GAM predicts that NaLi3B4C4 (P-6m2) has a bulk modulus of 144 GPa.